We ran HSE06 on Na2ErSbS4 [P2/m] (remark: 4f levels left out) and found that its computed band gap is 2.1 eV.
We ran r2SCAN on silver zinc pyrophosphate [#136] and found that its computed band gap is 2.6 eV.